Relaxed structures from a DFT study of interstitial C near the interface of amorphous Al2O3 on amorphous InGaZn4O7

They can include metastable forms and reference structures, such as a clean host or a free molecule. Learned potentials proposed many of the starting structures, and made any amorphous part.

A periodic cell (Al104CGa22In22O310Zn88, charge +2), relaxed in HSE06:
547
Lattice="11 11 0 -11 11 0 0 0 25.5228" pbc="T T T"
Zn 3.565 4.436 0.012
Al 3.618 12.298 0.029
Zn 0.539 1.221 0.13
O -8.725 11.34 0.1
Al -7.326 12.388 0.056
O -5.383 15.029 0.127
O -2.434 7.76 0.172
Zn 0.554 12.341 0.205
O 5.547 14.78 0.173
Zn 3.6 15.2 0.214
Al -0.296 4.533 0.309
Zn 4.969 8.509 0.274
Al -0.387 15.597 0.329
Zn 2.175 6.971 0.383
Zn -0.485 7.883 0.421
Zn -5.77 8.749 0.445
O 7.157 9.706 0.507
Ga -4.304 11.534 0.499
Ga 6.67 11.479 0.471
In -3.824 16.55 0.543
Zn 0.044 19.07 0.538
O -3.946 9.764 0.589
In -3.388 5.824 0.665
O -7.661 8.834 0.72
C -1.832 18.461 0.744
O 3.157 8.818 0.769
O 3.102 16.716 1.273
O 3.009 5.619 1.419
O -4.932 7.209 1.442
Zn -2.357 13.309 1.437
Zn 8.638 13.271 1.41
O 5.977 7.22 1.463
O -6.987 12.934 1.707
O 3.962 12.86 1.677
O -0.559 1.503 1.808
O -2.218 17.765 1.784
O -0.557 12.586 1.86
O -3.199 3.962 2.059
O -0.116 4.434 2.095
O 0.863 7.571 2.092
In -3.197 8.448 2.12
O 6.9 12.292 2.096
O -4.093 12.399 2.116
O -3.253 15.047 2.126
O -0.192 15.524 2.132
In 7.497 8.613 2.211
O 0.956 18.743 2.248
In 5.773 14.165 2.292
Zn 1.397 16.836 2.296
Zn -6.497 6.533 2.387
In -5.303 14.17 2.378
Zn 4.393 6.53 2.461
O -2.291 6.576 2.544
Zn -8.465 8.931 2.542
Zn 1.351 5.667 2.574
Zn 2.303 8.91 2.625
Zn 10.679 10.863 2.796
O -1.435 9.376 2.949
Zn -0.241 10.92 2.851
O -9.307 10.672 3.036
O 1.702 10.715 2.973
Ga -7.936 11.983 3.027
O -1.589 20.327 3.012
Zn 0.334 2.759 3.137
Ga 3.064 11.972 3.05
Zn 0.387 13.836 3.143
O 4.872 4.881 3.347
O 4.853 15.851 3.294
In -2.042 4.811 3.642
Zn -0.51 7.69 3.557
O -7.146 7.918 3.633
O 3.745 7.942 3.639
O -4.022 9.586 3.622
In -2.004 15.704 3.667
Zn -0.371 18.853 3.668
O 2.186 2.45 3.785
O 6.865 9.619 3.792
O -6.595 11.025 3.807
O 2.211 13.486 3.772
O 4.417 11.059 3.877
Zn -4.671 11.604 3.857
Zn 6.354 11.683 3.911
O 1.929 16.54 4.323
O 1.952 5.457 4.447
O -5.444 13.511 4.408
O 5.712 13.54 4.354
Zn -5.643 8.892 4.477
Zn 5.12 9.038 4.501
Ga -2.343 10.006 4.595
In 3.362 14.956 4.644
O -0.777 3.366 4.685
In 3.398 3.857 4.711
Ga 8.671 10.025 4.688
O -0.72 14.393 4.722
O -1.143 17.321 4.746
Zn -5.238 5.7 4.823
O -0.72 11.155 4.815
O 10.304 11.154 4.779
O 0.904 8.373 4.869
Zn -5.245 16.721 4.896
O -1.022 6.269 5.027
O 0.933 19.431 5.032
Zn 2.566 7.307 5.109
Zn -9.889 10.389 5.094
Zn 2.62 18.351 5.067
O -3.401 16.008 5.249
O -3.408 5.027 5.273
Zn 0.944 10.288 5.393
O -3.32 11.409 5.367
O 7.712 11.418 5.437
O -4.652 7.352 5.567
O 6.39 7.378 5.569
O -2.06 8.595 5.733
Zn -6.716 11.473 5.708
Zn 4.259 11.559 5.748
In 0.406 15.932 5.669
In 0.384 4.809 5.752
O -2.015 19.62 5.819
Ga -2.875 6.85 5.913
Ga -2.842 17.863 5.912
Zn -1.541 1.575 5.953
Zn -1.574 12.513 5.984
O -6.35 15.632 6.112
O 4.645 15.63 6.067
O -5.894 9.75 6.192
O -8.567 11.226 6.209
O 2.417 11.268 6.208
In -4.551 14.199 6.217
In 6.489 14.238 6.195
O 5.007 9.771 6.274
In -0.274 7.903 6.627
O 1.815 14.651 6.626
O 1.842 3.579 6.666
O -7.731 7.736 6.844
O 3.267 7.72 6.848
In -0.24 19.069 6.773
Zn -4.36 10.812 6.935
Zn 6.606 10.819 6.957
O -5.627 12.45 7.032
O 5.393 12.484 7.035
Zn 1.525 12.717 7.014
Zn 1.552 1.646 7.075
O -2.802 13.453 7.16
O 8.224 13.49 7.164
Zn 5.398 8.141 7.262
Zn -5.648 8.16 7.266
O 0.581 6.142 7.426
O 0.752 9.498 7.414
Zn 2.877 9.608 7.422
O 0.539 17.201 7.354
Zn -8.197 9.598 7.468
O -0.275 1.491 7.607
O -0.278 12.479 7.605
O -2.225 6.936 7.724
O -2.226 17.909 7.727
O 0.818 20.484 7.702
Zn 4.692 5.108 8.007
Zn 4.694 16.137 7.956
Zn 2.347 6.795 8.243
O -4.736 15.038 8.202
O 6.263 15.065 8.183
Zn 2.347 17.819 8.24
O -4.233 9.623 8.448
O 6.755 9.588 8.434
Ga 1.978 3.839 8.537
O -5.39 6.764 8.549
Ga 1.977 14.869 8.498
Zn -1.276 2.879 8.574
O 5.615 6.743 8.552
Zn 0.074 10.83 8.645
Zn -6.745 12.192 8.604
Zn 4.247 12.226 8.601
Zn -1.273 13.867 8.565
Zn 0.057 21.903 8.728
Zn -3.977 13.382 8.84
Zn 7.02 13.409 8.825
Zn -3.694 5.64 8.875
O -7.141 10.31 8.947
O 3.856 10.339 8.947
O -8.43 13.128 8.915
O 2.555 13.153 8.867
Zn -3.688 16.626 8.869
Zn -0.749 5.727 8.974
Zn -0.759 16.727 8.95
O 3.118 5.126 9.131
O 3.12 16.147 9.09
In -2.658 8.522 9.174
In 8.343 8.525 9.196
O 0.399 4.014 9.421
O -2.212 4.485 9.364
O 0.402 15.046 9.393
O -2.209 15.467 9.354
O -1.47 10.136 9.689
O 9.505 10.156 9.712
O 2.344 7.766 9.846
O -5.291 12.407 9.948
O 5.709 12.424 9.936
O 2.381 18.732 9.88
Zn -5.296 10.238 10.107
Zn 5.692 10.245 10.091
O -2.411 13.045 10.094
O 8.577 13.06 10.097
O -0.546 18.144 10.248
O -0.547 7.144 10.268
O -9.819 11.002 10.329
O 1.185 10.975 10.254
O -3.458 7.092 10.427
Zn -5.473 7.283 10.415
Zn 5.535 7.28 10.412
O -3.453 18.084 10.428
In -8.151 9.62 10.708
In 2.853 9.623 10.7
Ga -2.417 11.368 10.826
Ga 8.561 11.391 10.844
In -8.826 12.708 11.024
In 2.153 12.704 10.967
Ga -2.572 3.692 11.134
Ga 1.094 7.275 11.065
Ga -2.562 14.68 11.128
Ga 1.089 18.272 11.066
O 4.76 8.842 11.244
Zn 3.468 16.118 11.234
Zn 3.475 5.108 11.253
O -6.236 8.847 11.259
O 7.186 10.36 11.345
Zn 0.412 4.406 11.397
Zn -0.2 9.983 11.41
O -3.793 10.353 11.354
Ga -5.577 13.464 11.414
Ga 5.405 13.487 11.398
O -4.382 14.891 11.361
O 6.607 14.908 11.362
Zn 0.416 15.403 11.378
Zn -0.214 20.997 11.447
O -7.273 14.188 11.526
O 3.7 14.191 11.462
Zn -2.011 6.955 11.745
Zn -2.003 17.952 11.745
O -7.482 11.319 11.827
O 3.488 11.33 11.814
O -1.386 15.943 11.846
O -1.39 4.947 11.858
O 1.712 5.781 12.048
O -6.057 6.144 11.954
O 4.952 6.144 11.952
O 1.206 8.82 12.05
O 1.704 16.774 12.05
O 0.728 13.658 12.142
O 1.199 19.815 12.051
O 0.731 2.669 12.171
O -1.206 11.422 12.186
O 9.766 11.436 12.209
O -1.587 8.648 12.658
O -1.583 19.654 12.652
Zn -4.536 5.303 12.796
Zn -4.524 16.299 12.782
O -2.544 2.651 12.898
O -2.526 13.646 12.901
Zn -6.273 7.85 12.994
Zn 4.732 7.852 12.984
Zn -3.247 9.577 13.038
Zn 7.754 9.587 13.024
Ga -0.812 1.993 13.148
O -5.348 12.62 13.144
O 5.628 12.643 13.131
Ga -0.801 12.974 13.126
Al -6.866 11.528 13.435
Al 4.115 11.545 13.417
O -3.004 6.234 13.631
O -2.994 17.236 13.613
Zn 0.026 8.577 13.701
Zn 0.03 19.577 13.706
Zn -1.335 5.287 13.814
Zn -1.327 16.282 13.803
O 3.009 7.542 13.885
O 3.005 18.532 13.897
Al 2.011 6.081 14.039
Al 2.007 17.071 14.04
O -4.666 8.312 14.126
O 6.347 8.33 14.096
Ga -3.877 13.426 14.122
Ga 7.113 13.425 14.122
Zn -6.692 14.264 14.067
Zn 4.314 14.255 14.107
Zn 1.572 2.687 14.162
O 2.717 4.435 14.233
O 0.228 6.665 14.248
Zn 1.568 13.704 14.151
O 2.737 15.436 14.241
O 0.226 17.67 14.239
O 4.226 9.994 14.331
O -7.8 12.667 14.285
O 3.186 12.671 14.287
O -4.815 15.066 14.336
O 0.209 1.243 14.424
O -0.481 3.724 14.404
O -6.776 9.98 14.357
O 0.203 12.256 14.428
O -0.442 14.741 14.397
O 6.182 15.069 14.355
O -3.786 10.615 14.627
O 7.211 10.646 14.603
O 1.237 9.634 14.843
Al 2.855 8.933 14.943
O 1.24 20.623 14.864
Al -3.439 7.307 14.993
Al -8.144 8.913 14.968
Al -3.432 18.317 14.968
Al 5.79 9.765 15.236
Al -5.213 9.745 15.269
Al -10.631 11.003 15.57
Al 0.368 11.006 15.562
O -3.203 12.881 15.774
O 7.79 12.887 15.774
O -1.966 18.83 15.842
O -1.978 7.835 15.863
O 4.341 5.689 15.992
O 1.837 6.026 16.003
O -1.284 10.43 15.972
O 9.711 10.424 15.96
Al -2.877 11.174 15.991
Al 8.123 11.18 15.979
Al -5.113 15.775 16.05
O 4.351 16.691 16.04
O 1.815 16.995 15.998
Al -0.251 3.773 16.117
Al 2.967 4.431 16.139
Al 0.193 6.708 16.071
Al -0.238 14.783 16.115
Al 5.893 15.765 16.076
Al 0.187 17.703 16.061
O -6.411 14.245 16.156
O 4.587 14.245 16.18
Al 2.957 15.444 16.16
O -4.184 17.372 16.226
O 1.486 3.263 16.259
O -4.166 6.356 16.265
O 1.494 14.262 16.273
O 5.319 11.17 16.549
O -0.904 5.42 16.594
O -7.825 8.39 16.61
O 3.175 8.424 16.589
O -5.665 11.152 16.559
O -0.91 16.423 16.587
O -4.677 8.874 16.726
O 6.353 8.901 16.682
O -3.618 4.141 16.999
Al -1.274 8.97 16.975
O -3.615 15.155 16.974
Al -1.27 19.963 16.959
O 0.323 8.194 17.069
O -10.109 11.544 17.077
O 0.915 11.534 17.065
Al -6.158 12.776 17.096
Al 4.832 12.782 17.125
O 0.322 19.175 17.079
O -1.159 2.868 17.249
O -1.152 13.884 17.249
Al 3.472 6.503 17.366
Al 3.519 17.488 17.43
Al 1.613 2.003 17.524
Al -2.475 5.371 17.536
Al 1.608 13.001 17.532
Al -3.04 13.542 17.52
Al 7.956 13.526 17.532
Al -2.474 16.377 17.528
O -3.269 10.985 17.733
O 7.724 11.009 17.725
Al -4.586 7.444 17.826
Al 6.4 7.457 17.774
Al 1.911 8.661 17.823
Al 1.91 19.622 17.846
O 3.059 4.733 17.917
Al 6.065 10.24 17.948
O -7.718 12.528 17.918
Al -4.924 10.223 17.981
O 3.276 12.546 17.961
O 3.066 15.722 17.952
O -4.835 13.328 18.199
O 6.156 13.328 18.233
O 4.991 6.571 18.399
O -5.983 6.554 18.482
O -3.231 6.584 18.598
O 2.395 7.198 18.612
O -3.243 17.603 18.563
O 2.423 18.175 18.645
O -1.519 9.426 18.68
O -1.517 20.437 18.658
O -8.78 10.022 18.826
O 2.198 10.033 18.85
O 1.085 2.94 18.92
O 1.081 13.935 18.934
Al -0.809 3.069 19.093
O -1.842 4.564 19.094
O -5 8.808 19.118
O 5.963 8.827 19.056
O -2.213 12.893 19.081
O 8.79 12.885 19.094
Al -0.82 14.083 19.101
O -1.852 15.582 19.092
Al -2.066 11.133 19.232
Al 8.931 11.128 19.222
Al -7.676 11.333 19.215
O -5.922 11.112 19.309
O 5.063 11.118 19.306
Al 3.304 11.339 19.251
Al 2.484 4.186 19.456
Al 2.474 15.156 19.479
Al -5.277 14.101 19.699
Al 5.727 14.097 19.739
Al 5.151 5.925 20.024
O -4.576 15.696 20.042
Al -0.981 19.503 20.037
O -4.564 4.687 20.092
O 1.115 5.283 20.064
Al -5.822 5.929 20.124
Al -1.013 8.494 20.073
O -7.08 14.11 20.065
O 3.928 14.121 20.143
O 1.137 16.283 20.096
Al -2.837 16.642 20.135
O 0.74 19.394 20.108
Al -2.815 5.605 20.157
O 0.712 8.403 20.161
Al 1.997 6.953 20.313
O -0.326 11.249 20.276
O 10.693 11.236 20.276
Al 2.023 17.94 20.345
Al -9.8 10.127 20.398
Al 1.173 10.133 20.431
O -1.671 18.007 20.448
O -1.673 6.982 20.482
Al 5.001 8.653 20.529
O 3.539 5.577 20.612
Al -5.962 8.647 20.595
O -3.246 10.82 20.559
O 7.754 10.796 20.554
O 3.559 16.605 20.698
Al -4.905 11.345 20.824
Al 6.091 11.318 20.801
O -8.541 11.425 20.762
O 2.446 11.413 20.805
O -0.478 3.02 20.941
O -0.483 14.041 20.947
O -7.697 8.348 20.988
O 3.281 8.344 20.962
O 5.804 7.156 21.126
O -5.13 13.061 21.12
O 5.889 13.032 21.157
O -5.218 7.152 21.28
Al 0.561 4.349 21.417
Al 0.545 15.369 21.448
O 5.288 9.985 21.646
O -1.424 20.193 21.629
Al -0.254 1.424 21.653
O -1.499 9.178 21.653
O -5.692 10.002 21.667
Al -0.255 12.436 21.66
Al -6.795 13.613 21.79
Al 4.264 13.621 21.868
O 2.17 3.725 22.033
O -2.641 5.527 22.032
O -2.634 16.583 22.018
O 1.813 6.624 22.122
O 2.151 14.779 22.088
Al -1.984 7.273 22.2
Al -2.589 10.504 22.219
Al 8.434 10.466 22.201
O 1.803 17.665 22.173
Al -1.971 18.329 22.165
O -9.947 9.96 22.319
O 0.949 10.057 22.373
Al 3.254 5.336 22.469
Al -8.623 11.296 22.543
O -1.755 12.133 22.525
O 9.239 12.111 22.517
Al 3.244 16.325 22.517
Al 2.332 11.316 22.593
Al 2.941 8.065 22.722
Al -8.139 8.153 22.717
O -6.333 15.066 22.747
O 7.573 8.034 22.845
O 3.953 12.143 22.808
O -7.041 12.152 22.763
O 4.697 15.082 22.839
O 1.075 1.551 22.935
O 1.058 12.618 22.937
O -0.221 4.798 22.958
Al 5.942 7.226 22.965
O -3.366 7.889 23.046
O -4.147 11.339 23.01
O -0.237 15.82 22.992
O 4.187 6.836 23.127
Al -5.046 7.237 23.142
O 6.864 11.25 23.057
Al -2.041 4.554 23.329
O -6.871 6.898 23.325
O -0.573 7.478 23.275
O -3.457 14.378 23.335
Al -2.067 15.604 23.331
O -0.589 18.498 23.299
Al -0.396 9.293 23.362
Al -5.896 10.597 23.384
Al 5.044 10.572 23.363
O 7.546 14.358 23.396
Al -0.333 20.302 23.355
O 3.255 9.83 23.48
O -7.71 9.872 23.503
Al 7.904 12.637 23.54
Al -3.082 12.67 23.541
Al 0.809 6.339 23.642
Al 0.779 17.359 23.72
Al 1.672 3.233 23.767
Al 1.62 14.266 23.795
Al -4.982 15.205 23.84
O 9.008 9.907 23.878
O -2.036 9.954 23.886
Al 6.036 15.192 24.018
O -4.512 16.871 24.039
O 2.274 5.076 24.064
O 5.737 8.844 24.087
O -5.208 8.9 24.106
O 2.297 16.116 24.112
O 1.926 7.849 24.206
O -4.53 5.868 24.262
O 1.88 18.923 24.255
Al 7.61 8.966 24.386
Al -3.281 8.893 24.547
O -7.915 13.763 24.749
O 2.982 13.703 24.782
Al -8.771 9.622 25.029
Al 2.09 9.552 24.982
O 0.401 20.73 25.03
O 0.42 3.103 25.084
O -1.918 4.711 25.111
O 0.28 9.511 25.078
O 5.052 11.349 25.101
O -5.901 11.461 25.086
O 0.366 14.173 25.119
O -2.017 15.724 25.124
Zn 3.112 17.787 25.204
O -2.957 12.535 25.272
O 8.038 12.46 25.261
O -2.714 18.483 25.349
O 0.34 6.118 25.412
O 2.158 11.301 25.467
O 0.353 17.12 25.471
